Calculations on the etch step (*O)2SiF2 + HCl(g) → (*O)SiClF2 + *OH (HCl breaking the Si-O back bond) on a-SiO2 with 4.1 F atoms/nm² (attack on the 1.61 Å bond of the Si with pre-reaction bonds to F (1.56, 1.58 Å) and O (1.60, 1.61 Å), in a cell of 1.45 nm²) with RPBE//r2SCAN+rVV10 (remark: r2SCAN+rVV10 missed its lab check on barriers; one patch of a glass that a learned potential made; one site of one small amorphous model; the surface is metastable, as it has a lower form) yield an activation barrier (from the adsorbed state) of 1.61 eV, a transition-state energy (relative to the separated reactants) of 1.71 eV, a reverse barrier of 1.16 eV and an overall barrier (largest rise from any state to a later one) of 1.71 eV.
Calculations on the reaction GeH4(g) + H* → GeH3* + H2(g) (exchange with a surface group; the molecule's Ge atom gives one of its own H atoms to the leaving group, and takes the surface's) at a surface Si atom that is rebonded to a step on H-terminated Si(001)-(2×1) with rebonded SB steps (slab model with a 4.73 nm² lateral cell) with rev-vdW-DF2//r2SCAN+rVV10 (remark: not checked against measurements) yield an activation barrier (from the adsorbed state) of 1.90 eV, a transition-state energy (relative to the separated reactants) of 1.69 eV, a reverse barrier (from the adsorbed products) of 2.04 eV and an overall barrier (largest rise from any state to a later one, desorption included) of 1.90 eV.
With r2SCAN+rVV10, we obtain for the reaction Cl* + H* → HCl(g) (recombinative desorption) at the two atoms of one dimer (Si-Cl and Si-H) on Si0.5Ge0.5(001) 2×1 surface with spectator H adatoms away from the reaction site, its in-plane lattice fixed to that of Si (−2.0% strain) (slab model with a 2.36 nm² lateral cell) (remark: this method missed its lab check on barriers; no saddle was found; one random arrangement of the alloy) an activation barrier of 3.02 eV.